PW91 gives the (010) surface of ZrWSi (Ima2) (9.4 Å film) an electronic DOS in a window of about ±0.2 eV centered on the Fermi energy of 0.837 states/eV per atom. DFT-r2SCAN predicts that the (100) surface of ThGeTe (I4/mmm) (4.2 Å film) has an average nearest-neighbour interatomic distance of 2.924 Å, a film thickness measured between the outermost atomic centers of 3.831 Å and a smallest interatomic separation of 2.726 Å. DFT-r2SCAN gives the (101) surface of Zr2Ni (I4/mcm) (10.0 Å film) a WF of 3.52 eV. DFT-PBE predicts that a (0001) slab of geikielite (magnesium metatitanate) (#148) (t_film = 14.0 Å) has a specific surface energy of 1.76 J/m^2. DFT-PBEsol predicts that a (010) slab of monoclinic MgSc₂GeO₆ (#14) (t_film = 8.0 Å) has a specific surface energy of 1.52 J/m^2. DFT (LDA) predicts that a neutral Ga vacancy (site 1 of 5) in Ga5AlN6 (Cm) (24-atom cell) (remark: doubtful: the moment doesn't fit the electron count, so bands are partly filled on this k-mesh) has a total spin magnetic moment of the cell of 2.726 μB and a largest single-site spin moment (m_max) of 0.242 μB. DFT-PBEsol predicts that a neutral native N interstitial (Nᵢ) in trigonal HfZr₂N₃ (#164) (supercell of 24 atoms) has a maximum displacement of a host atom from its unrelaxed position of 0.302 Å. DFT-PBE predicts that a (100) film of TiO2 (about 14 Å thick, with S for the outermost O) has an ionization potential (IP) of 6.28 eV. DFT-r2SCAN predicts that orthorhombic HfWO₅ (#26) has a unit-cell parameter a of 3.560 Å, a lattice parameter c of 6.088 Å, a crystallographic density D_x of 6.448 g/cm3, an average nearest-neighbour interatomic distance of 1.847 Å and a Hf–neighbour distance averaged over the 4 closest atoms of 1.963 Å. RPBE predicts that a neutral vacant Se site (Va(Se)) (site 1 of 2) in trigonal Hf₂SSe₂Te (#156) (24-atom cell, chemical potentials of the pure elements) (remark: doubtful: it includes the strain energy of another functional's geometry) has a defect formation enthalpy ΔH_f of 3.65 eV. PBEsol+D3(BJ) predicts that hexagonal Sr₄Al₃GaGe₄ (#187) (remark: doubtful: it includes the strain energy of another functional's geometry) has a formation enthalpy of -0.52 eV atom⁻¹. DFT-PBE predicts that TaWS4 (P-6m2) (under +1% of biaxial strain in the (0001) plane) (remark: doubtful: the average over energy may be far from the value at the Fermi level itself, and can even change the other way) has an electronic DOS in a window of about ±0.4 eV centered on the Fermi energy of 0.330 states/eV per atom. DFT-r2SCAN predicts that a (100) slab of cristobalite-type boron arsenate (t_film = 4.6 Å) has an ionization potential (IP) of 6.77 eV. DFT-PBE predicts that a (100) slab of monoclinic magnesium metasilicate (MgSiO₃) (#12) (t_film = 20.7 Å) has an ionization potential (IP) of 6.49 eV. DFT-PBE predicts that a (110) slab of orthorhombic SnSi₂ (#74) (H-capped slab of thickness 7.7 Å) has a nucleus-to-nucleus film thickness excluding hydrogen atoms of 7.152 Å and a shortest distance between non-H atoms of 2.356 Å. DFT-PBE gives monoclinic SnSiO₄ (#3) a unit-cell parameter a of 5.853 Å, a unit-cell parameter b of 5.143 Å and a lattice parameter c of 9.484 Å. DFT-PBE predicts that tetragonal HfTi₂CN₂ (#107) has an average volume per atom of 10.6 Å³/atom. revPBE gives monoclinic Al₄AsPSb₂ (#8) (remark: doubtful: it includes the strain energy of another functional's geometry) a mixing energy relative to Al₂AsSb and Al₂PSb in the Cm structure of 1.834 meV per atom. PBE+D3(BJ) predicts that rhombohedral InSbSe₃ (#160) has a hole effective mass m_h* harmonically averaged over directions of 0.376 mₑ. In the lab, bulk SiO2 (phase not stated) shows a band gap of 9.0 eV (indirect). LAK gives a (100) slab of low cristobalite (silicon dioxide) (t_film = 10.2 Å) a computed band gap of 2.63 eV. DFT-PBEsol predicts that orthorhombic PbSiGeC (#24) has an electronic DOS in a window of about ±0.4 eV centered on the Fermi energy of 0.140 states/eV per atom and a mixing energy relative to PbSiGe₂ and PbSiC₂ in the P4̄m2 structure of 104.1 meV per atom. BLYP gives the (11-20) surface of Cd2PCl (R3m) (10.8 Å film) an ionization potential (IP) of 4.71 eV. PBE+D3(BJ) predicts that As replacing S (As(S)) (next to 3 Ga) in trigonal InGaS₂ (#164) (dopant: As, 6.25%) (remark: doubtful: the moment doesn't fit the electron count, so bands are partly filled on this k-mesh) has a computed largest spacing between adjacent energy levels near the Fermi level of 0.571 eV and a computed occupied-unoccupied gap of 0.000 eV. DFT-PBE gives TaGa2Al (I-4m2) (remark: doubtful: it includes the strain energy of another functional's geometry) a formation enthalpy of -0.22 eV atom⁻¹.